compound, space group, case, method, result
ordered Sn₀.₄Ge₀.₆S₀.₄Se₀.₆, #8, "neutral point defect Ge_Se (site 3 of 3), 30-atom supercell, elemental reference states", GGA-PBEsol, defect formation energy 1.56 eV
Cu₂ZrF₈, #97, "(101) face, d_slab = 9.4 Å", HSE06 hybrid DFT, electron affinity 5.67 eV